First-principles data

Calculations on Rb2AcYTeS3 [Pm] with r2SCAN yield a calculated band gap of 2.3 eV.